Computed values

formula  space group  case  functional  result
tetragonal TaHf$_2$ScO$_8$  I$\bar{4}$  +3% biaxial strain in the (001) plane, other dimensions held  DFT (PBEsol)  average nearest-neighbor distance ⟨d$_{NN}$⟩ 2.022 Å; d$_{min}$(Sc–first shell) 2.136 Å; longest Sc–neighbour distance in the first coordination sphere 2.136 Å
trigonal LiNa$_2$F$_3$  P$\bar{3}$m1  +2% biaxial strain in the (0001) plane, other dimensions held  DFT (PBE)  average nearest-neighbor distance ⟨d$_{NN}$⟩ 2.258 Å; d$_{min}$(F–first shell) 2.186 Å; longest F–neighbour distance in the first coordination sphere 2.330 Å